According to r2SCAN+U, YAgCr<sub>2</sub>O<sub>8</sub> (I-4) has a ΔE<sub>f</sub> of -2.02 eV per atom. At the DFT (r2SCAN) level, KIr<sub>2</sub>O<sub>6</sub> (P-31m) shows a ΔE<sub>f</sub> of -0.99 eV per atom. According to DFT (r2SCAN), cadmium cyanamide (R-3m) has a ΔE<sub>f</sub> of -0.02 eV per atom. According to DFT (r2SCAN), chalcopyrite copper gallium telluride has a ΔE<sub>f</sub> of -0.34 eV per atom. In the lab, it shows a formation enthalpy of -168.2 kJ/mol.